ZnInGaOx glass (Zn:In:Ga = 43:30:27)
functional: r2SCAN+rVV10
remark: a learned potential made the glass; this method failed its lab check; its conductivities tend to be low
thermal conductivity at 300 K from Allen-Feldman theory: 0.796 W/m-K
thermal diffusivity κ/(ρc) at 300 K: 0.302 mm²/s

amorphous Ge33Te49S18
functional: r2SCAN+rVV10
remark: a learned potential made the glass; this method failed its lab check; its conductivities tend to be low
thermal conductivity at 300 K from Allen-Feldman theory: 0.132 W/m-K
thermal diffusivity κ/(ρc) at 300 K: 0.108 mm²/s

Te0.29Ge0.28Se0.27Sb0.16 glass
functional: r2SCAN+rVV10
remark: a learned potential made the glass; this method failed its lab check; its conductivities tend to be low
thermal conductivity at 300 K from Allen-Feldman theory: 0.150 W/m-K
thermal diffusivity κ/(ρc) at 300 K: 0.116 mm²/s

La0.55Al0.4Ta0.05O1.55 glass
functional: r2SCAN+rVV10
remark: a learned potential made the glass; this method failed its lab check; its conductivities tend to be low
thermal conductivity at 300 K from Allen-Feldman theory: 0.760 W/m-K
thermal diffusivity κ/(ρc) at 300 K: 0.354 mm²/s